{"compound": "Be4Si4SbNAs6", "space_group": "P1, no. 1", "method": "evGW@r²SCAN", "optical absorption threshold at 10 per micron [eV]": 2.992, "R(589 nm) [%]": 30.47, "refractive index at a wavelength of 589 nm": 3.460, "k (589 nm)": 0.120, "refractive index at a wavelength of 193 nm": 2.072, "k (193 nm)": 2.878}